Computed values

[r2SCAN on HSE06 geometries] HfO2 in Pca21, Mg on Hf's site next to Si on Hf's site, charge -3, spin 1/2, about C1 symmetry, nucleus: O with 1 Si at 1.68 Å and 2 Hf at 2.17 to 2.21 Å, 1.68 Å from the atom with the most spin (remark: the electron may be partly the host's own): Voronoi spin population of the atom = 0.066 electrons